First-principles data

At the MACE-MPA-0 (machine-learned potential) level, CsB3S5 (P1) (+1.5% uniaxial strain along [100]) shows an energy relative to the unstrained cell of 0.824 meV/atom and a uniaxial stress, positive in tension of 0.717 GPa.
According to mBJ, CdMg₃O₄ (Pmm2, no. 25) has a calculated smallest direct gap of 3.601 eV.
According to HSE06, Sc8Fe2InGa5 (I4/mmm) has a density of states within about 0.4 eV of the Fermi level of 0.276 states/eV per atom.
At the HSE06 level, BeCd3SeTe3 (Amm2) shows a formation energy of -0.57 eV/atom.